First-principles data

compound; space group; system; experiment; method; remark; result
BaAl2O4; C2; under uniaxial strain of -3.6% in the [001] direction, other dimensions fixed; unstrained BaAl2O4 (P63): refractive index 1.683 (at 589 nm); GGA-PBEsol; -; "lowest optical phonon at the zone centre (negative if imaginary) 65.25 cm⁻¹; mean electronic relative permittivity 3.114; long-wavelength refractive index (mean over directions) 1.765"
Ag2CaCl4; C2/m; -; -; GGA-PBEsol; -; "lowest optical phonon at the zone centre (negative if imaginary) 32.94 cm⁻¹; mean electronic relative permittivity 3.642; long-wavelength refractive index (mean over directions) 1.909"
Cs2RbAsF6; Fm-3m; uniaxially strained by -0.8% along [110]; -; HSE; -; lowest optical phonon at the zone centre (negative if imaginary) -78.38 cm⁻¹
cubic perovskite CsCdCl3; -; biaxially strained by +1.5% in the (001) plane; -; SevenNet-0+D3(BJ) (machine-learned potential); -; lowest optical phonon at the zone centre (negative if imaginary) 41.77 cm⁻¹
anti-ReO3 Cu3N; -; uniaxially strained by +3% along [111]; -; MACE-MPA-0 (machine-learned potential); -; lowest optical phonon at the zone centre (negative if imaginary) 78.28 cm⁻¹
Sn3Si2C3; Fmm2; in the unit cell of Ge3Si2C3; -; PET-MAD-S 1.6 (machine-learned potential); -; lowest optical phonon at the zone centre (negative if imaginary) 106.7 cm⁻¹
MgHgTe2; P-4m2; biaxially strained by -1% in the (001) plane; -; B3LYP+SOC; -; lowest optical phonon at the zone centre (negative if imaginary) 36.00 cm⁻¹
InGa3P3Sb; Pm; +6.75% shear, axes [010] and [100]; -; BEEF-vdW; -; lowest optical phonon at the zone centre (negative if imaginary) 46.67 cm⁻¹
MgScPtRh; F-43m; -; -; PET-MAD-S 1.6 (machine-learned potential); -; lowest optical phonon at the zone centre (negative if imaginary) 131.5 cm⁻¹
SrIn2O4; Pnma; biaxially strained by -3% in the (010) plane, cell otherwise fixed; -; GGA-PBEsol; -; "lowest optical phonon at the zone centre (negative if imaginary) 76.30 cm⁻¹; mean electronic relative permittivity 4.589; long-wavelength refractive index (mean over directions) 2.142"
Cu3Sn4; C2/m; -; -; GGA-PBEsol; -; lowest optical phonon at the zone centre (negative if imaginary) 63.97 cm⁻¹
Cd2Sn3O8; C2/m; at 6 GPa; -; r²SCAN; -; "lowest optical phonon at the zone centre (negative if imaginary) 101.6 cm⁻¹; mean electronic relative permittivity 3.938; long-wavelength refractive index (mean over directions) 1.984"
SrGaB2O6; R-3; -; -; r²SCAN; -; lowest optical phonon at the zone centre (negative if imaginary) 125.7 cm⁻¹
Y2O3; Pbcn; at 20 GPa; "Y2O3 (7-coordinated Y) at ambient pressure: refractive index 1.97 (at 589 nm, mean over crystal directions if anisotropic); Y2O3 (Ia-3) at ambient pressure: electronic permittivity 3.7 (from n squared)"; r²SCAN; -; "lowest optical phonon at the zone centre (negative if imaginary) 82.94 cm⁻¹; mean electronic relative permittivity 4.062; long-wavelength refractive index (mean over directions) 2.015"
ScZn2SbO6; R3; +3.6% uniaxial strain along [0001]; -; r²SCAN; -; "lowest optical phonon at the zone centre (negative if imaginary) 87.96 cm⁻¹; mean electronic relative permittivity 4.243; long-wavelength refractive index (mean over directions) 2.060; birefringence (extraordinary less ordinary index) 0.003"
Zn2PBr; I-42d; -0.5% uniaxial strain along [001]; -; r²SCAN; -; "lowest optical phonon at the zone centre (negative if imaginary) 42.85 cm⁻¹; mean electronic relative permittivity 5.822; long-wavelength refractive index (mean over directions) 2.413; birefringence (extraordinary less ordinary index) 0.036"
NiCu2Al3; Cmmm; -; -; GGA-PBEsol; -; "lowest optical phonon at the zone centre (negative if imaginary) 61.73 cm⁻¹; electron-phonon coupling constant λ 0.270; electrons' mean free path at 300 K 22.06 nm"
CeSnO4; P4/mmm; biaxially strained by -4.5% in the (001) plane; -; HSE; -; lowest optical phonon at the zone centre (negative if imaginary) -322.2 cm⁻¹
Ba2Cd3Ge; R-3m; -; -; r²SCAN; -; lowest optical phonon at the zone centre (negative if imaginary) 39.92 cm⁻¹
HgZnTe2; P-4m2; -; -; Stillinger-Weber (force field); -; lowest optical phonon at the zone centre (negative if imaginary) 39.40 cm⁻¹
zinc-blende InSb; F-43m; +2.4% uniaxial strain along [110]; -; r²SCAN; -; lowest optical phonon at the zone centre (negative if imaginary) 169.0 cm⁻¹
Nb10SnPb; C2/m; uniaxially strained by -2.25% along [100]; -; PET-OMAD-S (machine-learned potential); -; lowest optical phonon at the zone centre (negative if imaginary) 68.46 cm⁻¹
Pb2TaO4; I4/mmm; at 2 GPa; -; HSE12; -; lowest optical phonon at the zone centre (negative if imaginary) -63.65 cm⁻¹
Ba3CoO6; C2/m; -; -; MACE-MPA-0 (machine-learned potential); -; lowest optical phonon at the zone centre (negative if imaginary) 69.18 cm⁻¹
Au2GeSSe2; Cmc21; -; -; PET-OMat-S (machine-learned potential); doubtful: it relaxed to a cell whose proportions differ from the given one's by over 8%; lowest optical phonon at the zone centre (negative if imaginary) 25.80 cm⁻¹
F; I4/m; at 2 GPa; -; PBEsol+D3(BJ); -; lowest optical phonon at the zone centre (negative if imaginary) -100.4 cm⁻¹
CaMgZn2Al2; P-3m1; -; -; MACE-MPA-0 (machine-learned potential); -; lowest optical phonon at the zone centre (negative if imaginary) 72.57 cm⁻¹
Cs5AuO2Se; P4/mmm; -; -; GGA-PBEsol; -; lowest optical phonon at the zone centre (negative if imaginary) 23.32 cm⁻¹
MgGa2HfO6; R3; -; -; r²SCAN; -; "lowest optical phonon at the zone centre (negative if imaginary) 144.2 cm⁻¹; mean electronic relative permittivity 3.936; long-wavelength refractive index (mean over directions) 1.984; birefringence (extraordinary less ordinary index) -0.044"
MgInBr2Cl; P4/mmm; +1% uniaxial strain along [110]; -; r²SCAN; -; lowest optical phonon at the zone centre (negative if imaginary) -31.50 cm⁻¹
Fe6Al3VSi2; Cmmm; -; -; r²SCAN; -; lowest optical phonon at the zone centre (negative if imaginary) 195.7 cm⁻¹
3R-WS2; R3m; under uniaxial strain of -2.4% in the [1-100] direction, other dimensions fixed; -; HSE06+D3; -; lowest optical phonon at the zone centre (negative if imaginary) 311.0 cm⁻¹